| Formula | Space group | System | Theory | Result | experiment |
|---|---|---|---|---|---|
| La$_{5}$S$_{8}$I$_{15}$ | Cm | - | r2SCAN meta-GGA | density 3.75 g cm⁻³; E$_{coh}$ 3.47 eV per atom | - |
| Tl$_{2}$HgPdF$_{6}$ | Fm$\bar{3}$m | - | r2SCAN meta-GGA | density 8.00 g cm⁻³; energy above the lowest-energy combination of other phases 36 meV/atom; E$_{coh}$ 3.08 eV per atom | - |
| TlBi | Pm$\bar{3}$m | - | r2SCAN meta-GGA | density 11.13 g cm⁻³; energy above the lowest-energy combination of other phases 145 meV/atom; E$_{coh}$ 2.06 eV per atom; N(E$_{F}$) 0.58 per eV per atom | - |
| ZrF$_{4}$ | Im$\bar{3}$m | - | DFT (PBE) | density 2.78 g cm⁻³; E$_{coh}$ 5.76 eV per atom | ZrF4 (C2/c): density = 4.6 g/cm³ (289 K), cohesive energy = 5.85 eV per atom (heats of formation) |
| defect chalcopyrite MgGa$_{2}$Se$_{4}$ | - | - | DFT (PBE) | density 4.31 g cm⁻³; energy above the lowest-energy combination of other phases -14 meV/atom; E$_{coh}$ 3.26 eV per atom | - |
| MgTa$_{2}$Ni$_{9}$ | R$\bar{3}$m | - | r2SCAN meta-GGA | density 10.68 g cm⁻³; E$_{coh}$ 5.22 eV per atom; N(E$_{F}$) 0.255 per eV per atom | - |
| Pd$_{3}$Pt$_{3}$Cu$_{2}$Zn$_{4}$ | P4/mmm | - | r2SCAN meta-GGA | density 13.01 g cm⁻³; energy above the lowest-energy combination of other phases 9 meV/atom; E$_{coh}$ 4.07 eV per atom; N(E$_{F}$) 0.22 per eV per atom | - |
| Be2MoI2Cl5 | Pc | - | r²SCAN+U | density 2.98 g cm⁻³; energy above the lowest-energy combination of other phases 36 meV/atom | - |
| Li$_{2}$BaAg | P4/nmm | - | r2SCAN meta-GGA | density 3.53 g cm⁻³; E$_{coh}$ 2.08 eV per atom; N(E$_{F}$) 0.612 per eV per atom | - |
| GaBN$_{2}$ | Pna2$_{1}$ | - | DFT (PBE) | density 5.33 g cm⁻³; energy above the lowest-energy combination of other phases 215 meV/atom; E$_{coh}$ 5.49 eV per atom | - |
| Pb$_{2}$Th$_{5}$O$_{12}$ | C2/m | - | DFT (PBEsol) | density 9.63 g cm⁻³ | - |
| NaCrCl$_{3}$ | I4/mcm | - | r²SCAN+U+rVV10 | density 2.25 g cm⁻³ | - |
| TiO$_{2}$ | C2/m | non-spin-polarized | r²SCAN+U+rVV10 | density 4.05 g cm⁻³ | TiO2 (phase not stated): density = 4.2 g/cm³ (300 K) |
| Dy(OH)$_{3}$ | P6$_{3}$/m | - | r2SCAN meta-GGA | density 4.06 g cm⁻³; energy above the lowest-energy combination of other phases 114 meV/atom | Dy(OH)3 (hexagonal, P63/m): density = 5780 kg/m³ |
| KNaSi2O5 | P21 | - | r2SCAN meta-GGA | density 2.45 g cm⁻³; E$_{coh}$ 5.55 eV per atom | - |
| CaCr2O4 | Fd-3m | - | DFT (PBE) | density 4.16 g cm⁻³; E$_{coh}$ 5.49 eV per atom | CaCr2O4 (phase not stated): density = 4.8 g/cm³ (pycnometry) |
| Rb$_{2}$O$_{2}$ | Pnma | - | r2SCAN meta-GGA | density 4.01 g cm⁻³; energy above the lowest-energy combination of other phases 31 meV/atom; E$_{coh}$ 2.89 eV per atom | Rb2O2 (Immm): density = 3.65 g/cm³ (273 K) |
| ScNi$_{2}$Ge | R$\bar{3}$m | - | r2SCAN meta-GGA | density 7.15 g cm⁻³; energy above the lowest-energy combination of other phases 117 meV/atom; E$_{coh}$ 4.85 eV per atom; N(E$_{F}$) 0.47 per eV per atom | - |
| Fe$_{3}$NiSb$_{4}$ | P6$_{3}$/mmc | - | r2SCAN meta-GGA | density 8.24 g cm⁻³; energy above the lowest-energy combination of other phases 85 meV/atom; E$_{coh}$ 3.59 eV per atom; N(E$_{F}$) 0.57 per eV per atom | - |
| tetragonal CoSe | P4/nmm | - | r2SCAN meta-GGA | density 5.92 g cm⁻³; energy above the lowest-energy combination of other phases 94 meV/atom; E$_{coh}$ 3.84 eV per atom | CoSe (NiAs type, P63/mmc): density = 7.65 g/cm³; CoSe (P63/mmc): cohesive energy = 721 kJ/mol (heats of formation) |
| antifluorite Li$_{2}$S | Fm$\bar{3}$m | - | r2SCAN meta-GGA | density 1.66 g cm⁻³; energy above the lowest-energy combination of other phases -789 meV/atom; E$_{coh}$ 3.55 eV per atom | density = 1.64 g/cm³ (cubic, 298 K), cohesive energy = 3.59 eV per atom (heats of formation) |
| HfTa$_{2}$O$_{6}$F$_{2}$ | Cm | - | r2SCAN meta-GGA | density 8.11 g cm⁻³; energy above the lowest-energy combination of other phases 10 meV/atom; E$_{coh}$ 7.14 eV per atom | - |
| ZnIn$_{2}$S$_{4}$ | I$\bar{4}$2m | - | r²SCAN+rVV10 | density 4.33 g cm⁻³; energy above the lowest-energy combination of other phases 192 meV/atom; E$_{coh}$ 3.40 eV per atom | ZnIn2S4 (layered hexagonal): density = 4.38 g/cm³ |
| ZrI2 | Cm | - | r²SCAN+D3 | density 5.74 g cm⁻³; energy above the lowest-energy combination of other phases 47 meV/atom | - |